DFT results

compound, symmetry, case, functional, remark, result, observed
CoCuAl, F4̄3m, -, LDA, -, "near-Fermi-level density of states (DOS, window half-width ≈ 0.2 eV) 0.843 states/eV per atom; mean carrier speed at the Fermi energy 2.983 10⁵ m/s; max. atomic spin moment ms 0.000 μ_B", -
MoSn₂S₆, C2/m, "2D sheet, 1 layer thick", r2SCAN+rVV10, -, "near-Fermi-level density of states (DOS, window half-width ≈ 0.2 eV) 0.232 states/eV per atom; spin polarization near the Fermi level 33.91 %; max. atomic spin moment ms 1.423 μ_B", -
Pt2GeSi, Pmc21, "(010) surface, 12.1 Å film", PBE, -, "near-Fermi-level density of states (DOS, window half-width ≈ 0.2 eV) 0.450 states/eV per atom", -
B2 NiAl, -, "(110)-oriented surface, thickness t = 12.1 Å", PBEsol, -, "near-Fermi-level density of states (DOS, window half-width ≈ 0.2 eV) 0.446 states/eV per atom", -
HfTi₃, Imm2, -, PBEsol, -, "near-Fermi-level density of states (DOS, window half-width ≈ 0.2 eV) 1.060 states/eV per atom; mean carrier speed at the Fermi energy 2.623 10⁵ m/s", -
CuSnO₂, P4mm, "2D sheet, N = 3 layers", LDA, -, "near-Fermi-level density of states (DOS, window half-width ≈ 0.2 eV) 0.341 states/eV per atom", -
Si₂CGe, Pmn2₁, "(100)-oriented surface, thickness t = 5.0 Å", PBE, -, "near-Fermi-level density of states (DOS, window half-width ≈ 0.2 eV) 0.452 states/eV per atom", -
L12 Ni₃Pd, Pm3̄m, "(111)-oriented surface, thickness t = 4.2 Å", PBE, -, "near-Fermi-level density of states (DOS, window half-width ≈ 0.2 eV) 1.885 states/eV per atom; spin polarization near the Fermi level -81.37 %; max. atomic spin moment ms 0.812 μ_B", -
ScTaGe4, F222, "(110) surface, 8.9 Å film", RPBE, -, "near-Fermi-level density of states (DOS, window half-width ≈ 0.2 eV) 0.532 states/eV per atom", -
Heusler-type Mn₃Si, -, "(110)-oriented surface, thickness t = 8.0 Å", PBE, -, "near-Fermi-level density of states (DOS, window half-width ≈ 0.2 eV) 0.956 states/eV per atom; spin polarization near the Fermi level 12.98 %; max. atomic spin moment ms 2.096 μ_B", -
Li₂MnCoAs₂, P4̄m2, "(001)-oriented surface, thickness t = 18.7 Å", PBE, doubtful, "near-Fermi-level density of states (DOS, window half-width ≈ 0.2 eV) 0.564 states/eV per atom; spin polarization near the Fermi level -16.68 %; max. atomic spin moment ms 2.297 μ_B", -
Ag₂In₅, C2/m, "(100)-oriented surface, thickness t = 5.0 Å", r²SCAN, doubtful, "near-Fermi-level density of states (DOS, window half-width ≈ 0.2 eV) 0.537 states/eV per atom", -
IrCuAl₃, P3m1, "(112̄0)-oriented surface, thickness t = 8.4 Å", PBE, -, "near-Fermi-level density of states (DOS, window half-width ≈ 0.2 eV) 0.383 states/eV per atom", -
IrCoNiCu, Pmm2, "(110)-oriented surface, thickness t = 4.2 Å", PBE, -, "near-Fermi-level density of states (DOS, window half-width ≈ 0.2 eV) 1.263 states/eV per atom; spin polarization near the Fermi level -31.21 %; max. atomic spin moment ms 1.913 μ_B", -
CaHgSb, P6̄2m, "(101̄0)-oriented surface, thickness t = 13.8 Å", PBE+D3, doubtful, "near-Fermi-level density of states (DOS, window half-width ≈ 0.2 eV) 0.273 states/eV per atom", -
TaWSi₄, Cmmm, -, PBEsol, -, "near-Fermi-level density of states (DOS, window half-width ≈ 0.2 eV) 0.233 states/eV per atom", -
Zr₂Se₃Te, Cm, -, r²SCAN, doubtful, "near-Fermi-level density of states (DOS, window half-width ≈ 0.2 eV) 0.079 states/eV per atom", -
MgZn2-type HfAl₂, -, "(101̄0)-oriented surface, thickness t = 13.5 Å", LDA, -, "near-Fermi-level density of states (DOS, window half-width ≈ 0.2 eV) 0.454 states/eV per atom", -
NbSSe, R3m, "2D sheet, N = 4 layers", LDA, -, "near-Fermi-level density of states (DOS, window half-width ≈ 0.2 eV) 0.893 states/eV per atom", -
NiAl₂, Immm, "(001)-oriented surface, thickness t = 8.0 Å", r²SCAN, -, "near-Fermi-level density of states (DOS, window half-width ≈ 0.2 eV) 0.493 states/eV per atom", -
TaW₂Mo, C2/c, "(001)-oriented surface, thickness t = 6.8 Å", r2SCAN+rVV10, -, "near-Fermi-level density of states (DOS, window half-width ≈ 0.2 eV) 0.882 states/eV per atom", -
gamma-Ni, -, -, PBE, -, "near-Fermi-level density of states (DOS, window half-width ≈ 0.2 eV) 1.610 states/eV per atom; mean carrier speed at the Fermi energy 2.875 10⁵ m/s; spin polarization near the Fermi level -79.11 %; max. atomic spin moment ms 0.618 μ_B", "ordered moment 0.6 μB (fcc, for Ni, 0 K, neutron diffraction)"
HfTiC₂, R3̄m, "(101̄0)-oriented surface, thickness t = 4.6 Å", r²SCAN, -, "near-Fermi-level density of states (DOS, window half-width ≈ 0.2 eV) 0.777 states/eV per atom", -
Ba₃LaAs₂, Immm, "(100)-oriented surface, thickness t = 7.0 Å", r²SCAN, -, "near-Fermi-level density of states (DOS, window half-width ≈ 0.2 eV) 0.748 states/eV per atom", -